{"compound": "O-O dimer formed by self-trapped holes (peroxide, defect charge +2) in a-InGaZnO4 at a reduced mass density of 5.24 g/cm³", "system": "on atoms within a few Å of an O site at the VBM, initial O–In bond lengths 2.06, 2.08 and 2.09 Å", "method": "HSE06 (relaxed in HSE06)", "remark": "a learned potential made the glass; not checked against measurements, and a related check on crystals missed; one site in one model; includes a lasting rearrangement of the glass", "transition level below conduction band (+2/0) [eV]": 1.62, "transition level below conduction band (+2/+1) [eV]": 0.86, "transition level above valence band (+2/0) [eV]": 0.79, "transition level above valence band (+2/+1) [eV]": 1.55}